Ge, bismuth–aluminum defect pair (Bi_Ge–Al_Ge), 0 charge state, lattice parameters fixed at experimental values
functional: DFT-r2SCAN
Ge Bader charge averaged over 3 atoms located 3.0 Å from the center of the defect: -0.51 e
Ge Bader charge averaged over 3 atoms located 3.4 Å from the center of the defect: -0.02 e
Ge Bader charge averaged over 5 atoms located 4.2 Å from the center of the defect: 0.01 e
Ge Bader charge averaged over 3 atoms located 4.9 Å from the center of the defect: 0.00 e